Computed values

sapphire (Al₂O₃), Ba_Al, charge -1, Ba relaxed off the site, no free-carrier scattering, averaged over directions
functional: r2SCAN + T-matrix and Boltzmann transport
remark: this method missed its lab check on dopants that give free carriers; the defect's scattering is probably a little low
lattice thermal conductivity κ_L (300 K, 1e17 defects/cm³): 39.5 W/(m K)
lattice component of the thermal conductivity at room temperature with 1 × 10¹⁸ defects per cm³: 39.2 W/(m K)
phononic thermal conductivity at room temperature with 1 × 10¹⁹ defects per cubic centimetre: 36.6 W/(m K)
lattice thermal conductivity (LTC) with 1 × 10^20 defects/cm^3 at room temperature: 25.8 W/(m K)
phonon thermal conductivity at room temperature and a defect density of 1 × 10²¹ cm⁻³: 11.2 W/(m K)

3C-SiC in F4̄3m, Fe_C, charge +1, 1 unpaired electron, Fe relaxed off the site, like an interstitial beside a vacancy, no free-carrier scattering, 1e20 defects/cm³
functional: PBEsol (partly with r2SCAN force constants) + T-matrix and Boltzmann transport
remark: the same calculation in r2SCAN missed its lab check on dopants that give free carriers; the defect's scattering is probably a little low; leaves out scattering by the defect's spin or reorientation; may not be converged in the phonon mesh; from a small supercell, whose images affect the defect strongly; rough, as it relaxed to another structure than r2SCAN's; that move may be an artifact of one k-point; sensitive to a small gap between the defect's levels
lattice thermal conductivity at room temperature with defect scattering from force-constant changes only: 176 W/(m K)

wurtzite AlN in P63mc, Si on Al's site, charge +1, no free-carrier scattering, 1e20 defects/cm³
functional: PBEsol (partly with r2SCAN force constants) + T-matrix and Boltzmann transport
remark: the same calculation in r2SCAN missed its lab check on dopants that give free carriers; the defect's scattering is probably a little low
phonon thermal conductivity normal to the c-axis at room temperature: 285 W/(m K)
phonon thermal conductivity parallel to the c-axis at room temperature: 260 W/(m K)

β-Si3N4 in P63/m, C on Si's site, charge -2, C relaxed off the site, no free-carrier scattering, averaged over directions
functional: r2SCAN + T-matrix and Boltzmann transport
remark: this method missed its lab check on dopants that give free carriers; the defect's scattering is probably a little low; this method makes the pure crystal's conductivity far too high
lattice thermal conductivity κ_L (300 K, 1e17 defects/cm³): 205 W/(m K)
lattice component of the thermal conductivity at room temperature with 1 × 10¹⁸ defects per cm³: 202 W/(m K)
phononic thermal conductivity at room temperature with 1 × 10¹⁹ defects per cubic centimetre: 182 W/(m K)
lattice thermal conductivity (LTC) with 1 × 10^20 defects/cm^3 at room temperature: 114 W/(m K)
phonon thermal conductivity at room temperature and a defect density of 1 × 10²¹ cm⁻³: 47.7 W/(m K)

beta-Ga₂O₃, Mg_Ga, octahedral Ga site, charge -1, no free-carrier scattering, 1e20 defects/cm³, axes b < c < a
functional: HSE06 (partly with r2SCAN force constants) + T-matrix and Boltzmann transport
remark: the same calculation in r2SCAN missed its lab check on dopants that give free carriers; the defect's scattering is probably a little low
κ_L along a at room temperature: 11.9 W/(m K)
κ_L along b at room temperature: 18.9 W/(m K)
lattice thermal conductivity κ_L along c* at room temperature: 16.0 W/(m K)

zinc blende GaAs in F4̄3m, Au_Ga, charge -2, no free-carrier scattering
functional: HSE06 (partly with r2SCAN force constants) + T-matrix and Boltzmann transport
remark: the same calculation in r2SCAN missed its lab check on dopants that give free carriers; the defect's scattering is probably a little low; from a small supercell, whose images affect the defect strongly
lattice thermal conductivity κ_L (300 K, 1e17 defects/cm³): 45.9 W/(m K)
lattice component of the thermal conductivity at room temperature with 1 × 10¹⁸ defects per cm³: 44.2 W/(m K)
phononic thermal conductivity at room temperature with 1 × 10¹⁹ defects per cubic centimetre: 37.8 W/(m K)
lattice thermal conductivity (LTC) with 1 × 10^20 defects/cm^3 at room temperature: 22.7 W/(m K)
phonon thermal conductivity at room temperature and a defect density of 1 × 10²¹ cm⁻³: 8.63 W/(m K)

wurtzite GaN, Si_Ga, charge +1, no free-carrier scattering, 1e20 defects/cm³, averaged over directions
functional: HSE06 (partly with r2SCAN force constants) + T-matrix and Boltzmann transport
remark: the same calculation in r2SCAN missed its lab check on dopants that give free carriers; the defect's scattering is probably a little low
lattice thermal conductivity at room temperature with a boundary scattering length of 20 nm: 17.9 W/(m K)
lattice thermal conductivity at room temperature with a boundary scattering length of 100 nm: 42.5 W/(m K)
lattice thermal conductivity at room temperature with a boundary scattering length of 1000 nm: 90.9 W/(m K)

wurtzite ZnO in P63mc, Bi on Zn's site, charge +1, no free-carrier scattering, 1e20 defects/cm³, averaged over directions
functional: r2SCAN + T-matrix and Boltzmann transport
remark: this method missed its lab check on dopants that give free carriers
lattice thermal conductivity at room temperature with defect scattering from the mass difference only: 29.7 W/(m K)